Simulation summary

| Formula | Space group | System | Theory | Remark | Largest local magnetic moment (spin contribution) [μ_B] | observed |
|---|---|---|---|---|---|---|
| tetragonal LaVO4 | I4_1/amd | cerium substituting for vanadium (Ce_V), 1 in 6 | mBEEF | - | 0.189 | - |
| Sr2CoO2Br2 | I4/mmm | - | HISS | - | 2.660 | - |
| perovskite GdInO3 (100) surface | - | 8.8 Å film | HSE06 | - | 6.926 | - |
| CuNi2TeO6 | R3 | - | HSE06 | doubtful | 1.705 | - |
| L10 PtMn | - | - | r2SCAN | - | 4.115 | ordered moment 4.3 μB (tetragonal, for Mn, 290 K) |
| TaCo2 | Fd-3m | - | PBEsol | - | 0.321 | - |
| RbCrSe2 | R-3m | - | r2SCAN+rVV10 | - | 3.122 | - |
| Mg6Cd15SbTe20 | Cm | - | r2SCAN | doubtful: the moment doesn't fit the electron count, so bands are partly filled on this k-mesh | 0.123 | - |
| BaRhBiO6 | P312 | - | r2SCAN | - | 0.981 | - |
| Ni2Ge3O8 | C2/m | (110) surface, 14.6 Å film | r2SCAN | - | 1.679 | - |
| PrAlO3 | R-3c | (11-20) surface, 5.3 Å film | PBEsol | - | 1.886 | - |
| SrTiF5 | C2/c | - | r2SCAN+rVV10 | - | 0.757 | - |
| CaRuO3 | - | (001) thin film, about 8 Å thick, with S for the outermost O | HSE06 | - | 1.034 | - |
| AmOCl (100) surface | P4/nmm | 5.9 Å film | PBEsol | - | 5.410 | - |
| orthorhombic BeSiN2 | Pna2_1 | molybdenum substituting for silicon (Mo_Si), 1 in 8 | HISS | doubtful: the result may have an error that comes from the set-up or the analysis | 1.172 | - |
| triclinic CaGe2O5 | - | carbon substituting for oxygen (C_O) (site 4 of 5), 10% C | r2SCAN | doubtful: two programs disagree under PBEsol | 1.072 | - |